Computed values

Ca5Sn2Te2 (space group Cmce)
functional: r2SCAN+rVV10
electrons per atom (filled shells, Sn 5s): 1.6
band centre from the valence band top (filled shells, Sn 5s): -6.78 eV
electrons per atom (filled shells, Sn 5p): 4.1
band centre from the valence band top (filled shells, Sn 5p): -1.24 eV
electrons per atom (filled shells, Te 5s): 1.8
band centre from the valence band top (filled shells, Te 5s): -11.40 eV

Y2Ni12Si7 (space group P-6)
functional: r2SCAN meta-GGA
electrons per atom (filled shells, Y 4d): 2.4
band centre from the Fermi level (filled shells, Y 4d): -3.09 eV
electrons per atom (filled shells, Ni 3d): 8.9
band centre from the Fermi level (filled shells, Ni 3d): -2.39 eV
electrons per atom (filled shells, Si 3p): 3.1
band centre from the Fermi level (filled shells, Si 3p): -4.17 eV

AmAt2·2H2O (space group C2/c)
functional: r2SCAN meta-GGA
calculated least direct gap: 0.65 eV
calculated band gap with spin-orbit coupling: 0.10 eV

SrPdO3 (space group R-3c)
functional: r2SCAN meta-GGA
mean electron effective mass: 1.50 electron masses